{"compound": "FeNiSnTi", "space_group": "F4̄3m", "method": "r²SCAN", "colour parameter L*": 75, "CIE a*": 0.00, "CIE b*": -2, "CIELAB chroma C*": 2}
{"compound": "RbBiBeS3", "space_group": "P21/m", "method": "r²SCAN+rVV10", "size of the Bi NMR quadrupolar coupling CQ [MHz]": 123, "highest nuclear quadrupole resonance frequency of bismuth [MHz]": 20.2, "principal component of the electric field gradient at the beryllium site [×10²¹ V/m²]": -0.31, "ηQ(Be)": 0.03, "size of the Be NMR quadrupolar coupling CQ [MHz]": 0.402, "highest nuclear quadrupole resonance frequency of beryllium [MHz]": 0.201}